DFT results

r2SCAN gives Ta3Fe2 (P4/mmm) a states at the Fermi level per eV per atom of its element (Ta 5d) of 0.59 and a states at the Fermi level per eV per atom of its element (Fe 3d) of 0.43.